compound & symmetry & method & average Mo-site bond length (6 nearest neighbors) [Å] \\
\hline
Mo2S3Se & Pm & r²SCAN+rVV10 & 2.468 \\
MoVS$_{4}$ (molybdenum vanadium sulfide) & P2/m & rVV10 & 2.437 \\
Mo$_{3}$S$_{4}$Se$_{2}$ & Cm & r²SCAN+rVV10 & 2.474 \\
MoPt2Se4Te2 & C2/m & rVV10 & 2.677 \\
Mo$_{3}$S$_{5}$Se & Cm & r²SCAN+rVV10 & 2.452 \\
calcium molybdate & P2/c & r²SCAN & 2.126 \\
Nb$_{2}$Mo$_{2}$CN$_{3}$ & Pm & r²SCAN & 2.196 \\